Formula  Space group  System  Theory  Largest shift of a host atom [Å]
Rb2CaCl2I2  I4/mmm  neutral Rb interstitial, 35-atom cell  r2SCAN  0.916